{"compound": "K2AgBSe4", "space_group": "#2", "method": "r2SCAN+rVV10", "ΔEf [eV per atom]": -0.65}
{"compound": "Cs2SbBrCl6", "space_group": "#225", "method": "r2SCAN+rVV10", "ΔEf [eV per atom]": -1.46}